formula; space group; case; method; remark; result
simple cubic antimony; -; r2SCAN structure; r2SCAN with spin–orbit coupling; "without dispersion, so weakly bound layers or chains may lie too far apart; the lattice has imaginary phonons at 295 K in one or more functionals"; product of bulk resistivity and electron mean free path, ρ₀λ, for constant mean free path 7.45 ×10⁻¹⁶ Ω m²
half-Heusler MgNiBi; -; r2SCAN structure; LAK; -; product of bulk resistivity and electron mean free path, ρ₀λ, for constant mean free path 11.2 ×10⁻¹⁶ Ω m²
RbAu4In2; I4/mcm; r2SCAN structure; r2SCAN; -; "a-axis ρ₀λ figure of merit in the constant-mean-free-path approximation 28.2 ×10⁻¹⁶ Ω m²; (ρ₀λ)_c, constant mean free path 11.8 ×10⁻¹⁶ Ω m²; ρλ (constant λ, from direction-averaged σ) 19.3 ×10⁻¹⁶ Ω m²"
α-nickel diarsenide; -; r2SCAN structure, axes a < b < c; r2SCAN with spin–orbit coupling; -; "a-axis ρ₀λ figure of merit in the constant-mean-free-path approximation 65.7 ×10⁻¹⁶ Ω m²; (ρ₀λ)_b, constant mean free path 60.0 ×10⁻¹⁶ Ω m²; (ρ₀λ)_c, constant mean free path 47.2 ×10⁻¹⁶ Ω m²; ρλ (constant λ, from direction-averaged σ) 56.5 ×10⁻¹⁶ Ω m²"